First-principles data

| crystal | space group | system | theory | remark | result | expt. |
|---|---|---|---|---|---|---|
| hexagonal AcRbTe2 | P63/mmc, #194 | - | DD-r2SCANH | - | theoretical smallest direct gap 3.624 eV | - |
| orthorhombic AuKSeS | Pmc21, #26 | - | HSE06 | - | theoretical band gap 1.8 eV | - |
| Ta2Ti2GeSi | P4mm | on the lattice of Ta2V2GeSi | LAK | - | density of states within about 0.2 eV of the Fermi level 0.537 states/eV per atom | - |
| orthorhombic GaY3O6 | Cmc21, #36 | P = 4 GPa | SevenNet-l3i5 (machine-learned potential) | - | lowest optical phonon at the zone centre (negative if imaginary) 89.32 cm⁻¹ | - |
| orthorhombic BiAuK2 | Cmcm, #63 | - | r2SCAN+D3(BJ) | - | static permittivity 14 | - |
| VB4 | C2/m | - | GAM | - | density of states within about 0.4 eV of the Fermi level 0.269 states/eV per atom | - |
| trigonal Al2GaAs3 | P3m1, #156 | - | HSE06 | - | theoretical band gap 2.0 eV | - |
| rhombohedral SnCdPb2S4 | R3m, #160 | - | HSE06 | - | theoretical smallest direct gap 0.766 eV | - |
| tetragonal AgPdSr2N | P4/mmm, #123 | - | r2SCAN+SOC | - | energy of formation -0.5 eV/atom | - |
| orthorhombic Ir6Hf3InMg2 | Immm, #71 | - | r²SCAN | - | volume 16 Å³/atom | - |
| Sr3AsFBr2 | P4/mmm | - | PET-MAD-S 1.6 (machine-learned potential) | - | energy of formation -2.4 eV/atom | - |
| hexagonal InCu3Sb | P-6m2, #187 | - | vdW-DF3-opt1 | - | volume 17 Å³/atom | - |
| tetragonal Zn4PdHf | P4/mmm, #123 | - | N12 | - | lowest optical phonon at the zone centre (negative if imaginary) 77.36 cm⁻¹ | - |
| orthorhombic GaNaSSe | I212121, #24 | - | r2SCAN+SOC | - | energy of formation -1.1 eV/atom | - |
| Ni3Sn-type lanthanum trialuminide | - | - | WC | doubtful | density of states within about 0.2 eV of the Fermi level 0.317 states/eV per atom | - |
| monoclinic Zn4Ca3BaGe4 | C2/m, #12 | uniaxially strained by -1.6% along [001] | PET-OMAD-S (machine-learned potential) | - | lowest optical phonon at the zone centre (negative if imaginary) 53.67 cm⁻¹ | - |
| wurtzite InAs | P63mc | - | r²SCAN | - | lattice constant a 4.311 Å; lattice constant c 7.085 Å; density 5.526 g/cm³; mean distance to the nearest neighbour 2.643 Å | a = 4.274 Å (wurtzite); InAs (cubic -43m, F-43m): density = 5672 kg/m³ |
| rhombohedral zinc hexafluorostannate (ZnSnF6) | R-3, #148 | biaxially strained by +3% in the (0001) plane | r²SCAN | without LO-TO splitting | top optical phonon 622 cm-1 | - |
| trigonal Hf4CN3 | P-3m1, #164 | - | HISS | - | density of states within about 0.2 eV of the Fermi level 0.174 states/eV per atom | - |
| tetragonal Al3InP2As2 | P-4m2, #115 | under uniaxial strain of +2% in the [110] direction, other dimensions fixed | r²SCAN | - | mean distance to the nearest neighbour 2.452 Å; shortest distance from Al to its first shell of neighbours 2.417 Å; longest distance from Al to its first shell of neighbours 2.459 Å | - |
| rhombohedral In4P2AsSb | R3m, #160 | - | r²SCAN | - | lowest optical phonon at the zone centre (negative if imaginary) 32.39 cm⁻¹; mean lattice thermal conductivity at 300 K 13.64 W/(m K); lattice thermal conductivity across the c axis at 300 K 15.32 W/(m K); mean lattice thermal conductivity at 300 K with a single isotope of each element 13.69 W/(m K) | - |
| triclinic Sc3In3Sn2GeAl3 | P-1, #2 | - | PET-OMat-S (machine-learned potential) | - | transverse speed of sound in a polycrystal 2.064 km/s; elastic Debye temperature 249.8 K | - |
| NbCo2Si2 | I4/mmm | - | SevenNet-0 (machine-learned potential) | - | highest zone-centre vibration of the computed cell 517.3 cm⁻¹ | - |
| cubic GaMn | P213, #198 | P = 15 GPa | LDA | - | density of states within about 0.2 eV of the Fermi level 0.930 states/eV per atom; spin polarisation near the Fermi level -15.86 %; largest spin moment on one atom 1.876 μB | - |